Calculated properties

formula, symmetry, case, theory, remark, result
orthorhombic CdCu2S4Sn, "Pmn21, orthorhombic", "Co_Sn, in the growth that favours it most", r2SCAN with HSE06 band edges, -, formation energy with Fermi level at valence band top (charge -1) 1.59 eV; formation energy with Fermi level at valence band top (charge -2) 2.75 eV
anatase O2Ti, "I41/amd, tetragonal", Mg_Ti-Y_Ti, HSE06, the host may rearrange around Mg_Ti–Y_Ti(0), binding energy (positive if they attract) (between neutral defects) 0.92 eV
monoclinic Bi3SbTe6, "P21/m, monoclinic", -, r2SCAN+rVV10, -, nearest neighbours (Sb–Te) 2.84 Å; nearest neighbours (Bi–Te) 2.93 Å
orthorhombic C2H3ClCuN, "Pnma, orthorhombic", "(0 0 1) slab, CuH-terminated, with N beneath, from the bulk band edges", r2SCAN+rVV10, -, electron affinity 2.04 eV
monoclinic Mo4O15Y2, "P21/c, monoclinic", "(0 1 0) slab, O-terminated, with O, O, Mo, O and O beneath", r2SCAN, -, surface energy 0.56 J/m2
molybdite (MoO3), -, "N_O, site 4c at 0.23 0.25 0.03", r2SCAN+rVV10 with HSE06 band edges, further charges may be stable, transition level above valence band (+3/+2) 1.49 eV; transition level below conduction band (+3/+2) 1.78 eV; transition level above valence band (+2/+1) 1.59 eV; transition level below conduction band (+2/+1) 1.69 eV; transition level above valence band (+1/-1) 2.06 eV; transition level below conduction band (+1/-1) 1.21 eV
rhombohedral C3NTi4, "R-3m, rhombohedral", -, r2SCAN, -, formation energy -1.25 eV/atom
orthorhombic BeF4Rb2, "Pnma, orthorhombic", "(0 1 0) slab, F-terminated, with Rb2BeF2 beneath", r2SCAN, -, filled surface states above valence top 0.51 eV; empty surface states below conduction bottom 0.59 eV; tensile surface stress averaged over directions 0.0 N/m
Heusler Co2FeGe, Fm-3m, "(111) surface, ending in half a plane of Ge over Co", r2SCAN, -, work function 4.68 eV
HgIn, R-3m, "(10-11) surface, ending in half a plane of In over Hg", r2SCAN, -, work function 3.98 eV
orthorhombic BeGeN2, "Pna21, orthorhombic", "Be_Ge, in equilibrium with the phases into which the crystal would decompose", r2SCAN with HSE06 band edges, further charges may be stable, formation energy with Fermi level in mid gap 1.19 eV
alpha-quartz GeO2, "P3121, trigonal", Hf_Ge-V_Ge, HSE06, the host may rearrange around Hf_Ge–v_Ge(+2); a lower state of Hf_Ge–v_Ge(+2) may be missing; v_Ge can rearrange into a lower defect, binding energy (positive if they attract) (Fermi level at the host's own trapped hole's level) 2.46 eV